Ru$_7$Ga$_3$ in C2/m, no. 12 by r²SCAN -> energy of formation 0.0 eV/atom
Mg$_2$CaBN$_3$ in P6$_3$/mmc, no. 194 by PBEsol -> elastic constant C33 242.5 GPa, elastic constant C44 20.55 GPa, Poisson's ratio (Hill average) 0.358, longitudinal speed of sound in a polycrystal 7.182 km/s, transverse speed of sound in a polycrystal 3.376 km/s, elastic Debye temperature 467.2 K
36H-SiC, +1.5% strain applied along the [0001] axis by PBEsol -> energy relative to the unstrained cell 3.800 meV/atom, uniaxial stress, positive in tension 7.795 GPa
Ba$_2$SbGeAs in P2$_1$/m, no. 11 by r²SCAN -> energy of formation -1.0 eV/atom
BaLi$_2$GeSSe$_3$ in P1, no. 1 by LDA -> calculated band gap 1.6 eV
BAl$_6$As$_6$Sb in R3m, no. 160 by MACE-MPA-0 (machine-learned potential) -> shear modulus (Hill average) 30.04 GPa, Young's modulus (Hill average) 79.76 GPa, elastic constant C11 121.1 GPa, elastic constant C12 57.06 GPa, elastic constant C13 49.89 GPa, elastic constant C33 139.0 GPa
IrRhGa$_4$ in P4/mmm, no. 123 by LDA -> density of states within about 0.2 eV of the Fermi level 0.468 states/eV per atom
Ti$_2$Ag$_2$CoCuAl$_2$ in P-4m2, no. 115, lattice parameters set to Ti$_2$Rh$_2$CoCuAl$_2$ values by PBEsol+DMFT -> largest lasting moment of a d shell in the paramagnet 0.361 μB, largest instantaneous moment of a d shell 1.648 μB, mass enhancement of the quasiparticles 1.353
MoCsBr6 in R-3m, #166 by MACE-MPA-0 (machine-learned potential) -> elastic constant C44 2.47 GPa, Poisson's ratio (Hill average) 0.386, longitudinal speed of sound in a polycrystal 1.697 km/s, transverse speed of sound in a polycrystal 0.732 km/s, elastic Debye temperature 73.10 K
LiTiPb$_2$O$_6$ in R3, no. 146, +3% strain applied along the [1-100] axis by HSE06 -> calculated band gap 0.0 eV
ordered Hf$_{0.75}$Ti$_{0.25}$Pd$_3$ in P-3m1, no. 164 by HSE06 -> calculated band gap 0.0 eV
SnBiSe$_3$ in R-3, no. 148 by evGW@r²SCAN -> calculated band gap 0.8 eV
Ba4Si3O10 in I4/mmm by SOGGA11 (remark: doubtful) -> hole mass (harmonic mean over directions) 1.554 m_e
FeCo$_6$Pd in Pmm2, no. 25 by PBEsol -> volume 11 Å³/atom
CH7N7O4 in Pc, -2% biaxial strain in the (001) plane by vdW-DF2 -> calculated band gap 2.1 eV
BaCuPb$_2$ in Cmcm, no. 63 by GAM -> density of states within about 0.2 eV of the Fermi level 0.591 states/eV per atom